First-principles data

tetragonal Fe4IrPdGe2 (P-4m2) by OFR2 (remark: doubtful: it includes the strain energy of another functional's geometry) → enthalpy of formation -0.09 eV/atom
Li2HgBr4 (Ama2) by r2SCAN meta-GGA → enthalpy of formation -1.31 eV/atom
marcasite cobalt pernitride by rVV10 → net magnetization 0.17 Bohr magnetons per atom
cubic SnTiBr6 (Fm-3m) by HSE06 hybrid DFT (remark: doubtful: it includes the strain energy of another functional's geometry) → enthalpy of formation -1.04 eV/atom
cubic hydrogen bromide (HBr) (Fm-3m) by r2SCAN+D3(BJ) → DOS within ~0.2 eV of EF 0.399 states/eV per atom, Fermi-surface average of vF 3.790 10⁵ m/s, relative energy E_rel (reference: Cmc21 structure) 1153 meV/atom
monoclinic C5H8Cl8V2O5 (P21/c) by PET-OMat-S+D3(BJ) (machine-learned potential) → bulk modulus K 9 GPa
orthorhombic ZrTiSi2 (Pmm2), pressurized to 6 GPa by r2SCAN meta-GGA → DOS within ~0.4 eV of EF 0.503 states/eV per atom
rhombohedral RbK4CuAs2 (R-3m) by HSE06 hybrid DFT → lattice parameter along the a axis 5.746 angstrom, lattice parameter c 26.92 angstrom, theoretical density 2.946 g/cm³, mean distance to the closest neighbouring atom 3.032 angstrom